r2SCAN meta-GGA predicts that monoclinic SrLaFeSnO₆ in Pc (remark: not the ground state) has a shear modulus (Hill average) of 79.04 GPa, a Young's modulus (Hill average) of 204.9 GPa, a largest spin moment on one atom of 4.056 μB, a Poisson's ratio (Hill average) of 0.296, a longitudinal speed of sound in a polycrystal of 6.500 km/s and a transverse speed of sound in a polycrystal of 3.499 km/s. PET-OMat-S (machine-learned potential) gives triclinic Mg₄Cd₄Te₃SSe₄ in P1 a shear modulus (Hill average) of 16.80 GPa, a Young's modulus (Hill average) of 42.61 GPa, a Poisson's ratio (Hill average) of 0.268, a longitudinal speed of sound in a polycrystal of 3.136 km/s, a transverse speed of sound in a polycrystal of 1.765 km/s and an elastic Debye temperature of 201.1 K. MACE-MPA-0 (machine-learned potential) gives orthorhombic RuPd₄IrSi₃ in Amm2 a shear modulus (Hill average) of 63.36 GPa, a Young's modulus (Hill average) of 171.8 GPa, a Poisson's ratio (Hill average) of 0.356, a longitudinal speed of sound in a polycrystal of 5.208 km/s, a transverse speed of sound in a polycrystal of 2.464 km/s and an elastic Debye temperature of 340.9 K. MACE-MPA-0 (machine-learned potential) predicts that monoclinic HgSnZn₂Te₄ in C2/m has a shear modulus (Hill average) of 7.99 GPa, a Young's modulus (Hill average) of 22.47 GPa, a Poisson's ratio (Hill average) of 0.406, a longitudinal speed of sound in a polycrystal of 2.632 km/s, a transverse speed of sound in a polycrystal of 1.048 km/s and an elastic Debye temperature of 117.2 K.